First-principles data

Calculations on the etch step (*Ge)(*GeH)2GeH + F(g) → (*Ge)(*GeH)2Ge• + HF(g) (F• taking H) on Ge(110), with one H on each top Ge atom (1.36 nm² cell) with r2SCAN+rVV10 yield a zero-point energy correction to the reaction energy, from separated reactants to separated products of 0.05 eV.

With r2SCAN+rVV10, we obtain for the reaction B(C2H5)2* → BC2H5* + H* + C2H4(g) (β-hydride elimination; the group's β H atom goes to a surface Ge atom that is three or more bonds from its site) at the two atoms of one dimer (Ge-B(C2H5)2 and Ge-H) on Si(001) 2×1 surface with the first layer replaced by Ge, without co-adsorbates (surface supercell of 2.36 nm²) a ZPE contribution to the reaction energy, taken to the separated products of -0.23 eV.

Calculations on the reaction Si-O + HF → Si-F + H-O of one molecule with one Si-O bond in CaMgSi<sub>2</sub>O<sub>6</sub> in the amorphous state (at one 1.6 Å bond picked as typical, with the attacked Si bonded to 4 O, and the leaving O to 1 Si, 1 Mg and 1 Ca at angles of 118° and 144° to the bond) with r2SCAN+rVV10 (remark: a learned potential made the glass; other bonds change too; the molecule splits at another bond first) yield a ZPE correction to the reaction energy (from the gas-phase molecule and pristine glass) of 0.12 eV.

Calculations on the reaction Si-C + CH3OH → Si-OCH3 + H-C of one molecule with one Si-C bond in amorphous SiBCN with 8% H (modelled as Si28B24N54C8H10) (at one 1.77 Å bond picked for a low product, with the attacked Si bonded to 2 N and 1 C, and the leaving C to 1 B and 2 Si at angles of 110° and 117° to the bond) with r2SCAN+rVV10 (remark: the glass is a bond-switching model; other bonds change too; this glass's gap and easiest reactions may be those of defects; the molecule splits at another bond first; the attacked bond doesn't fully break) yield a ZPE correction to the reaction energy (from the gas-phase molecule and pristine glass) of 0.08 eV.